Simulation summary

r²SCAN gives CaPt8P2 (C2/m) a mean interband ε2 from 800 to 2500 nm of 44.

r²SCAN predicts that SrZn2SnGe (I4mm) has a volume of 22.5 Å³/atom.

r²SCAN+rVV10 gives AgNpBr6 (C2/m) a volume of 31.4 Å³/atom.

r²SCAN predicts that Ba2PtGaAl2 (P4mm) has a width of hyperbolic range of 0.00 eV and a mean interband ε2 from 800 to 2500 nm of 26.

r²SCAN+rVV10 predicts that Na3LiU2Te6 (C2/m) has a mean electron effective mass of 3.40 m_e.

r²SCAN+rVV10 shifted to the HSE06 gap gives Cs2CaCuCl6 (I4/mmm) a calculated onset above band gap of 0.10 eV, an onset of direct absorption at 10 per μm of 3.32 eV, a direct absorption at 589 nm of 0.00 per μm and an efficiency of an ideal solar cell 0.5 μm thick by direct absorption of 8.0 %.

r²SCAN+U+rVV10 gives CoMn2O6 (P-31m) a field gradient Vzz (Co) of 12.3 ×10²¹ V/m², a field gradient's asymmetry (Co) of 0.00, a quadrupole coupling size (Co) of 125 MHz, a highest NQR line (Co) of 26.8 MHz, a field gradient Vzz (Mn) of 2.28 ×10²¹ V/m² and a field gradient's asymmetry (Mn) of 0.00.

r²SCAN gives La2Rh4AgSb3 (P-4m2) an elastic constant (C11) of 170 GPa, an elastic constant (C12) of 79.4 GPa, an elastic constant (C13) of 117 GPa, an elastic constant (C33) of 165 GPa, an elastic constant (C44) of 42.0 GPa and an elastic constant (C66) of 27.4 GPa.

r²SCAN predicts that Sc3NbRh4 (P4/mmm) has a mean Bader charge (Sc) of 1.56 e, a mean Bader charge (Nb) of 1.15 e and a mean Bader charge (Rh) of -1.46 e.

r²SCAN predicts that Nb6WFe (I4/mmm) has a mean Bader charge (Nb) of 0.24 e, a mean Bader charge (W) of -0.93 e and a mean Bader charge (Fe) of -0.53 e.

r²SCAN predicts that Sr2PdZn3 (Pmm2) has a shear modulus of 17.5 GPa, a Young's modulus of 46.4 GPa, a Poisson ratio of 0.33, a density of 5.37 g/cm³, a hydrostatic bulk modulus of 42.1 GPa and a universal anisotropy index of 0.23.

r²SCAN+rVV10 predicts that K4Ce3PaS8 (R-3m) has a calculated band gap of 0.00 eV.

r²SCAN+U gives Yb2PdWO6 (C2/m) a resistivity times mean free path along worst axis of 249 ×10⁻¹⁶ Ω m² and a spin polarisation of current of -100 %.

r²SCAN+U predicts that UGeO4 (I41/amd) has a distance to the next valence band of its spin of 0.18 eV.

r²SCAN gives Pd3Ag2Au6 (C2/m) a unscreened plasma energy of free electrons of 5.81 eV, a least unscreened plasma energy over polarisations of 5.09 eV, a plasmonic quality −ε1/ε2 at 633 nm of 0.51, a sunlight absorbed by an opaque piece of 33 %, a daylight through a 10 nm film of 32 % and a width of hyperbolic range of 0.00 eV.

r²SCAN+rVV10 gives BaSrMnTe3 (Pnma) a calculated band gap of 1.62 eV.